Calculated properties

Fe₅Co₆Rh [Cmmm] by r2SCAN → plasma frequency 5.08 eV, Fermi-surface rms average of v_F 4.71 ×10⁵ m/s, λ × ρ_0 12.3 ×10⁻¹⁶ Ω m², minimum plasma energy ħω_p 4.37 eV, ω_p,max 5.70 eV, ρλ product along the best axis 9.82 ×10⁻¹⁶ Ω m²
tetragonal Y₂Ge₂O₇ by r2SCAN → shear modulus G 60.9 GPa, Young's modulus 161 GPa, ν 0.32, calculated density 5.02 g/cc, bulk modulus 147 GPa, universal anisotropy index A^U 0.63
SrCaAg [C2/m] by r2SCAN → average Bader volume per Sr atom 28.0 Å3, average Bader volume per Ca atom 27.7 Å3, average Bader volume per Ag atom 46.7 Å3
Ba₂Pd₄CuGa₃ [P-4m2] by r2SCAN → interband imaginary permittivity ε″ at 0.5 eV 68, interband imaginary permittivity ε″ at 0.75 eV 48, interband imaginary permittivity ε″ at 1 eV 31, interband imaginary permittivity ε″ at 1.25 eV 22, interband imaginary permittivity ε″ at 1.5 eV 18, interband imaginary permittivity ε″ at 2 eV 13